HSE06 predicts that LaGeN₂F (space group Cmcm, No. 63) has a theoretical band-gap energy of 2.61 eV.

evGW@r2SCAN predicts that Zr₃SSe₅ (space group P3m1, No. 156) has a theoretical band-gap energy of 1.24 eV.

HSE06 predicts that Au6LiAg (space group Cmmm) (-0.75% uniaxial strain along [010]) has a theoretical band-gap energy of 0.00 eV.

LDA predicts that cubic perovskite strontium metasilicate (-0.8% [110] uniaxial strain) has a theoretical band-gap energy of 3.11 eV.

HSE06 predicts that RuCuNiAl₃ (space group P3m1, No. 156) has a theoretical band-gap energy of 0.00 eV.

WC gives GaBiSe₄ (space group Cmmm, No. 65) a theoretical band-gap energy of 0.00 eV.

PBE0 predicts that BeCd₂O₃ (space group Imm2, No. 44) has a theoretical band-gap energy of 2.59 eV.

HSE06 predicts that Be₂SSe (space group P4̄m2, No. 115) (at 3 GPa) has a theoretical band-gap energy of 3.31 eV.

optPBE-vdW gives SrAgSi (space group P6₃/mmc, No. 194) a theoretical band-gap energy of 0.00 eV.

optB88-vdW gives NbSi (space group Pnma, No. 62) a theoretical band-gap energy of 0.00 eV.

MN15-L predicts that Sc2HfN (space group Immm) has a theoretical band-gap energy of 0.00 eV.

HISS+SOC predicts that BaCd₂N₂ (space group P3̄m1, No. 164) has a theoretical band-gap energy of 1.28 eV.